GGA-PBE gives a neutral As-on-Al antisite in zinc-blende AlAs [F-43m] (54-atom cell, Al-rich) a defect formation energy of 3.11 eV. DFT-LDA predicts that neutral antisite vanadium on the Mg sublattice (site 1 of 2) in tetragonal VGaMg2P4 [#82] (32-atom cell, chemical potentials of the pure elements) (remark: doubtful: it includes the strain energy of another functional's geometry) has a defect formation energy of 1.36 eV. MACE-MPA-0+D3(BJ) (machine-learned potential) gives Va_O⁰ (site 4 of 4) in orthorhombic ZnMg5O6 [#65] (24-atom cell, chemical potentials of the pure elements) a defect formation energy of 6.23 eV. r2SCAN meta-GGA predicts that Va_P⁰ (site 3 of 6) in triclinic Al5GaP6 [#1] (48-atom cell, chemical potentials of the pure elements) (remark: doubtful) has a defect formation energy of 4.74 eV. DFT-LDA gives Va_Ga⁰ (next to 4 Sb) in trigonal Ga3AsSb2 [#156] (24-atom cell, chemical potentials of the pure elements) (remark: doubtful: it includes the strain energy of another functional's geometry) a defect formation energy of 2.27 eV. PET-OMat-S (machine-learned potential) gives Va_P⁰ in trigonal Cd2SrPSb [#156] (30-atom cell, chemical potentials of the pure elements) a defect formation energy of 1.67 eV. PBE+D3 predicts that a neutral Al-on-Ga antisite (site 2 of 2) in InGaAlAs3 [P1] (24-atom cell, from the pure elements) (remark: doubtful: it includes the strain energy of another functional's geometry) has a defect formation energy of -0.27 eV. MACE-MPA-0 (machine-learned potential) predicts that Si_Ni⁰ in CaF2-type nickel disilicide (nickel-rich, 24 atoms/cell) has a defect formation energy of 3.47 eV. GGA-PBEsol gives a neutral Al interstitial in wurtzite AlN [P63mc] (36-atom cell, Al-rich) a defect formation energy of 9.66 eV. DFT-LDA predicts that Va_P⁰ (site 1 of 2) in trigonal B3P2Sb [#156] (24-atom cell, chemical potentials of the pure elements) (remark: doubtful: it includes the strain energy of another functional's geometry) has a defect formation energy of 4.13 eV. r2SCAN meta-GGA predicts that a neutral N vacancy in TiNb3C2N2 [P-6m2] (32-atom cell, from the pure elements) has a defect formation energy of 2.46 eV. SevenNet-0 (machine-learned potential) predicts that Va_Ge⁰ in phenacite-type trigermanium tetranitride (nitrogen-rich, 28 atoms/cell) has a defect formation energy of 8.26 eV. PET-OMat-S (machine-learned potential) predicts that Va_Hf⁰ in FeB-type hafnium monosilicide (hafnium-rich, 32 atoms/cell) has a defect formation energy of 3.39 eV. r2SCAN+rVV10 gives Te_Pt⁰ in monoclinic PdPtTe4 [#14] (24-atom cell, chemical potentials of the pure elements) (remark: doubtful: it includes the strain energy of another functional's geometry) a defect formation energy of 2.82 eV. WC gives Sn_i⁰ in orthorhombic ordered SnS1.5Se0.5 [#46] (24-atom cell, chemical potentials of the pure elements) (remark: doubtful: it includes the strain energy of another functional's geometry) a defect formation energy of -0.30 eV. PET-OMat-S (machine-learned potential) predicts that Va_N⁰ (site 3 of 3) in monoclinic Zr4HfC2N3 [#8] (30-atom cell, chemical potentials of the pure elements) has a defect formation energy of 3.35 eV. PET-OMat-S (machine-learned potential) gives a neutral Cu interstitial in SiGe [P3m1] (32-atom cell, Ge-rich) a defect formation energy of 1.52 eV. SevenNet-0 (machine-learned potential) gives F_i⁰ in trigonal AlGa5As6 [#156] (36-atom cell, chemical potentials of the pure elements) a defect formation energy of -2.12 eV. SevenNet-l3i5+D3(BJ) (machine-learned potential) gives Cs_i⁰ in cubic caesium iodide (cesium-rich, 32 atoms/cell) a defect formation energy of 0.31 eV. PET-MAD-S 1.6 (machine-learned potential) gives Ge_Si⁰ in rhombohedral ordered Ge0.75Si0.25 [#160] (germanium-rich, 28 atoms/cell) a defect formation energy of 0.00 eV. PET-OMat-S (machine-learned potential) gives Va_Si⁰ (site 3 of 3) in rhombohedral ZrSi5C6 [#146] (24-atom cell, chemical potentials of the pure elements) a defect formation energy of 7.39 eV. DFT-LDA predicts that Si_Ge⁰ in monoclinic GeSi3C3Sn [#8] (32-atom cell, chemical potentials of the pure elements) (remark: doubtful: it includes the strain energy of another functional's geometry) has a defect formation energy of -0.13 eV. GGA-PBEsol gives Va_In⁰ in cubic indium monoarsenide [#216] (indium-rich, 32 atoms/cell) (remark: doubtful) a defect formation energy of 3.37 eV. DFT-LDA predicts that Si_C⁰ (next to 1 Hf and 3 Si) in hexagonal HfSiC2 [#186] (+0.8% biaxial strain in the (0001) plane of the ordered structure, 32-atom supercell, referenced to the pure elements) (remark: doubtful: it includes the strain energy of another functional's geometry) has a defect formation energy of 0.47 eV. GGA-PBE predicts that a neutral V vacancy in VCoNiSi3 [R3m] (24-atom cell, from the pure elements) (remark: doubtful: it includes the strain energy of another functional's geometry) has a defect formation energy of 2.19 eV. GGA-PBE predicts that Va_Si⁰ (site 4 of 8) in monoclinic ordered Ge0.2Si0.8 [#8] (germanium-rich, 30 atoms/cell) (remark: doubtful: it includes the strain energy of another functional's geometry) has a defect formation energy of 2.41 eV. DFT-LDA gives a neutral Hf vacancy in HfIr3 [Pm-3m] (32-atom cell, Hf-rich) (remark: doubtful: it includes the strain energy of another functional's geometry) a defect formation energy of 7.63 eV. GGA-PBE gives Va_Nb⁰ in niobium iron antimonide half-Heusler (24-atom cell, chemical potentials of the pure elements) (remark: doubtful) a defect formation energy of 3.09 eV. revPBE gives a neutral F vacancy in rutile MnF2 [P42/mnm] (24-atom cell, Mn-rich) (remark: doubtful: it includes the strain energy of another functional's geometry) a defect formation energy of 1.66 eV. PET-OMat-S (machine-learned potential) gives a neutral Al vacancy in Ga3AlN2P2 [Cm] (32-atom cell, from the pure elements) a defect formation energy of 4.07 eV. PBE+D3(BJ) gives Ge_Sn⁰ (next to 2 Ge and 2 Sn) in monoclinic ordered Ge0.25Sn0.75 [#10] (tin-rich, 32 atoms/cell) (remark: doubtful: it includes the strain energy of another functional's geometry) a defect formation energy of -0.13 eV. rSCAN predicts that a neutral Co vacancy (14-fold site) in Fe2Co3 [I4/mmm] (25-atom cell, Fe-rich) (remark: doubtful: it includes the strain energy of another functional's geometry) has a defect formation energy of 1.76 eV.